{"formula": "C–H bond scission in adsorbed ethylcyclopentadienyl to give cyclo[C(CHCH3)CHCHCHCH]* + H* on Ru(10-11)", "xc": "r²SCAN+rVV10//rev-vdW-DF2", "remark": "not checked against measurements", "reaction energy at infinite separation of the adsorbed species [eV]": -0.72}
{"formula": "a-SiO2 slab with 4.1 surface OH per nm²", "case": "reaction O-H* + MoOCl4 → O-MoOCl3* + HCl at a full inhibitor layer of ethanol (bound by EtOH + OH* → C2H5O* + H2O; 3.4 per nm²), less one molecule per cell,, in-plane cell area 1.45 nm²", "xc": "HSE06-D3(BJ)//r²SCAN+rVV10", "remark": "not checked against measurements; one patch of a glass that a learned potential made; the separated products may be too high; the slab has a lower form", "overall energy change of reaction from isolated reactants to isolated products [eV]": -0.12}
{"formula": "bare (101)-oriented anatase TiO2 surface", "case": "etch step *TiBr + HBr(g) → *TiBr-Br + H (on 1 O) (HBr splitting its H-Br bond; once the site has reacted with 1 HBr), A_cell = 1.16 nm²", "xc": "RPBE//r²SCAN+rVV10", "remark": "not checked against measurements; other bonds change too; the product isn't quite the equation's", "E_rxn (product minus isolated reactants) [eV]": -0.44}
{"formula": "(001)-(2×1) surface of Si0.75Ge0.25, hydrogen-terminated away from the reaction site", "case": "reaction Cl* + H* → HCl(g) (recombinative desorption) at neighbouring atoms of two dimers in one row (Si-Cl and Si-H), in-plane supercell area 2.41 nm²", "xc": "RPBE//r²SCAN+rVV10", "remark": "not checked against measurements; one random arrangement of the alloy", "net reaction energy to the desorbed, separated products [eV]": 2.77, "E_rxn, adsorbed final state, no desorption [eV]": 2.87, "E_des of the gaseous product [eV]": -0.10}
{"formula": "Si(111) with a monolayer of H (one on each outermost Si atom)", "case": "etch step (*Si)GeI3 → *SiI + GeI2(g) (GeI2 leaving), A_cell = 1.15 nm²", "xc": "r²SCAN+rVV10", "remark": "this method missed its lab check on desorption", "rxn energy (to sep. products) [eV]": 0.75}
{"formula": "reaction CCHCH2CCCH2CHC* + O* → CCHCH2CCCHCHC* + OH* on the Rh(211) surface", "xc": "rev-vdW-DF2", "remark": "not checked against measurements", "reaction energy at infinite separation of the adsorbed species [eV]": -0.63}
{"formula": "the reaction SiCl2I2* → SiClI2* + Cl* on Si-terminated tetragonal MoSi2(112)", "xc": "r²SCAN+rVV10//rev-vdW-DF2", "remark": "not checked against measurements; an adsorbate has partly split", "reaction energy at infinite separation of the adsorbed species [eV]": -1.54}
{"formula": "a-Al2O3 slab with 7.2 surface OH per nm²", "case": "reaction [CH3O3S]* + MoCl5 → Cl* + [CH3O3S]MoCl4 at a full inhibitor layer of methanesulfonic acid (bound by MeSO3H + OH* → CH3SO3* + H2O; 3.6 per nm²), less one molecule per cell,, in-plane cell area 1.11 nm²", "xc": "HSE06-D3(BJ)//r²SCAN+rVV10", "remark": "not checked against measurements; one patch of a glass that a learned potential made; the slab has a lower form", "overall energy change of reaction from isolated reactants to isolated products [eV]": 0.76}
{"formula": "reaction Mo(N(CH3)2)4(NH2)* → Mo(HN(CH3)2)(N(CH3)2)3(NH)* on Mo/N-terminated β-Mo2N(001)", "xc": "rev-vdW-DF2", "remark": "this method puts whole depositions too far uphill", "reaction energy at infinite separation of the adsorbed species [eV]": -0.38}
{"formula": "the reaction AlClF* → AlF* + Cl* on Al-terminated γ-TiAl(110)", "xc": "optB88-vdW//rev-vdW-DF2", "remark": "this method puts whole depositions too far uphill", "reaction energy at infinite separation of the adsorbed species [eV]": 0.41}
{"formula": "wurtzite CoO(0001) with 5.7 bridging OH per nm² (a model of native cobalt oxide)", "case": "reaction O-H* + Ru(tmm)(CO)3 → O-Ru(CO)3(tmm·H)* (Ru(tmm)(CO)3 = tricarbonyl(trimethylenemethane)ruthenium) at a full inhibitor layer of acetic acid (bound by AcOH + OH* → C2H3O2* + H2O; 5.7 per nm²), less one molecule per cell,, in-plane cell area 1.40 nm²", "xc": "optB88-vdW//r²SCAN+rVV10", "remark": "not checked against measurements; other bonds change too; this method nearly closes the oxide's gap", "ΔE_rxn (separated reactants → adsorbed products) [eV]": -1.06}
{"formula": "*Al(N(CH3)2)2 + *CoCl2 → *Al(N(CH3)2)2Cl + *CoCl step over the Al–Co-terminated CoAl (110) facet", "xc": "optB88-vdW//rev-vdW-DF2", "remark": "this method puts whole depositions too far uphill; the program warned about an electronic state", "reaction energy at infinite separation of the adsorbed species [eV]": -0.72}
{"formula": "AlBr3* → AlBr2* + Br* on Al/Sc-terminated Al3Sc(111)", "xc": "r²SCAN+rVV10//rev-vdW-DF2", "remark": "this method puts whole depositions too far uphill", "reaction energy at infinite separation of the adsorbed species [eV]": -0.23}
{"formula": "the reaction N(CH3)2* + O* → CH3NCH2* + OH* on W(110)", "xc": "rev-vdW-DF2", "remark": "not checked against measurements", "reaction energy at infinite separation of the adsorbed species [eV]": 0.35}
{"formula": "a-Si3N4 (4.3 NH2/nm², 4.3 NH/nm²) after the reaction N-H* + MoOF4 → N-MoOF3* + HF", "case": "reaction MoOF3* + H2 → MoHOF2* + HF, in-plane cell area 1.16 nm²", "xc": "HSE06-D3(BJ)//r²SCAN+rVV10", "remark": "not checked against measurements; its edge-sharing tetrahedra may be unusually reactive; one patch of a glass that a learned potential made; the slab has a lower form", "ΔE_rxn (separated reactants → adsorbed products) [eV]": 0.51, "overall energy change of reaction from isolated reactants to isolated products [eV]": 0.96, "product desorption energy [eV]": 0.45}
{"formula": "amorphous MoO3 with an OH density of 4.1 nm⁻², as a model of native Mo oxide", "case": "reaction BuSH → SBu* + H* (by S-H scission; BuSH = butanethiol), in-plane cell area 1.46 nm²", "xc": "HSE06-D3(BJ)//r²SCAN+rVV10", "remark": "not checked against measurements; one patch of a glass that a learned potential made", "ΔE_rxn (separated reactants → adsorbed products) [eV]": -0.70}